GGA-PBEsol run on MgAg2MnO4 (space group P2/m), neutral point defect V(Ag) (site 1 of 2), 32-atom supercell, referenced to the pure elements finished: energy of formation = 1.60 eV